r2SCAN with semicore states run on amorphous InGaZnO4, O atom (bonded to 3 In and 1 Ga at 2.04 to 2.17 Å), defect-free, quenched sample 6 (remark: such values missed their lab check; a learned potential made the glass) finished: quadrupole coupling C_Q of ¹⁷O = 2.00 MHz